We ran HSE06 on r2SCAN geometries on a Zn atom (bonded to 4 O; 3.25 Å from the defect) at an O vacancy (charge +2; the missing O was bonded to 2 In, 1 Ga and 1 Zn; nearest metals Zn at 2.5 Å, In at 2.5 Å, Ga at 2.7 Å, In at 2.8 Å and Zn at 3.1 Å) in amorphous InGaZnO4 (remark: such values missed their lab check; a learned potential made the glass) and found that its C_Q (e²qQ/h) of ⁶⁷Zn is 18.4 MHz.